Calculated properties

| crystal | space group | system | method | average strain perpendicular to the loading direction [%] |
|---|---|---|---|---|
| CsCd4Bi3 | P4/mmm | -1.2% uniaxial strain along [110] | r2SCAN meta-GGA | 0.499 |
| Zr2NbSi2 | P4/mbm | -2.4% uniaxial strain along [110] | r2SCAN meta-GGA | 0.662 |
| hexagonal iron germanide | - | +2.4% uniaxial deformation along [11-20] | DFT (PBEsol) | -0.761 |
| YPd<sub>6</sub>Sb | #123 | +2.4% uniaxial deformation along [001] | r2SCAN meta-GGA | -0.831 |
| gadolinium vanadate | #141 | +1% uniaxial deformation along [110] | DFT (PBEsol) | -0.425 |
| TiNb<sub>2</sub>Mn<sub>3</sub> | #123 | +3.6% uniaxial deformation along [001] | r2SCAN meta-GGA | -0.687 |
| RhPd | #141 | +3% uniaxial deformation along [001] | r2SCAN meta-GGA | -1.000 |
| SiO2 | P6222 | +0.8% uniaxial strain along [0001] | r2SCAN meta-GGA | -0.332 |
| CoAl3 | P63/mmc | +2.25% uniaxial strain along [0001] | r2SCAN meta-GGA | -0.228 |
| CoPt<sub>2</sub>Ni<sub>5</sub> | #139 | +1.5% uniaxial deformation along [001] | DFT (PBEsol) | -0.542 |
| Cs<sub>2</sub>LiRhF<sub>6</sub> | #164 | +1% uniaxial deformation along [11-20] | DFT (PBEsol) | -0.242 |
| Cr8Ir | I4/mmm | +1.5% uniaxial strain along [001] | r2SCAN meta-GGA | -0.379 |
| NiAs-type niobium monosulfide | #194 | -3% uniaxial deformation along [1-100] | r2SCAN meta-GGA | 0.984 |
| Mo<sub>2</sub>W<sub>2</sub>S<sub>7</sub>Te | #156 | +0.8% uniaxial deformation along [11-20] | HSE06+D3 | -0.118 |
| BaTa<sub>4</sub>C<sub>6</sub> | #123 | -1% uniaxial deformation along [110] | r2SCAN meta-GGA | 0.449 |
| ZrMnGe | #139 | +0.75% uniaxial deformation along [001] | DFT (PBEsol) | -0.200 |
| InGa<sub>3</sub>Al<sub>4</sub>N<sub>8</sub> | #156 | +0.75% uniaxial deformation along [0001] | HSE06 hybrid DFT | -0.212 |
| Ta<sub>3</sub>Cr<sub>2</sub>Mo<sub>4</sub> | #164 | +0.75% uniaxial deformation along [1-100] | r2SCAN meta-GGA | -0.258 |
| MgIn2S4 | P63mc | -0.5% uniaxial strain along [1-100] | r2SCAN+D3(BJ) | 0.202 |
| Sc<sub>3</sub>Hf<sub>2</sub>N<sub>4</sub> | #166 | -1% uniaxial deformation along [0001] | r2SCAN meta-GGA | 0.153 |
| Pb<sub>3</sub>Cd<sub>2</sub>S<sub>3</sub>Te<sub>2</sub> | #160 | +1.5% uniaxial deformation along [1-100] | HSE06 hybrid DFT | -0.493 |
| Sc<sub>9</sub>Al<sub>3</sub>O<sub>2</sub> | #164 | -3.6% uniaxial deformation along [11-20] | r2SCAN meta-GGA | 0.862 |
| YSc<sub>4</sub>N<sub>5</sub> | #166 | +1% uniaxial deformation along [1-100] | r2SCAN meta-GGA | -0.182 |
| Nb<sub>5</sub>Mo<sub>3</sub> | #123 | -1.6% uniaxial deformation along [001] | r2SCAN meta-GGA | 0.415 |
| Pt<sub>2</sub>Al<sub>3</sub> | #164 | -1% uniaxial deformation along [11-20] | r2SCAN meta-GGA | 0.291 |
| tin ditelluride | #186 | -3% uniaxial deformation along [0001] | r2SCAN+D3(BJ) | 0.714 |
| diplatinum silicide | #139 | -1% uniaxial deformation along [110] | r2SCAN meta-GGA | 0.280 |
| FeCoPt<sub>5</sub> | #160 | +1% uniaxial deformation along [0001] | DFT (PBEsol) | -0.257 |
| hexagonal WC | P-6m2 | +3% uniaxial strain along [11-20] | r2SCAN meta-GGA | -0.655 |
| hexagonal tungsten disilicide | #180 | +1% uniaxial deformation along [0001] | r2SCAN meta-GGA | -0.272 |
| MnNi<sub>6</sub>Ga | #123 | -0.8% uniaxial deformation along [001] | DFT (PBEsol) | 0.314 |
| Sr<sub>3</sub>TiFe<sub>2</sub>O<sub>9</sub> | #123 | -1.6% uniaxial deformation along [110] | r2SCAN meta-GGA | 0.403 |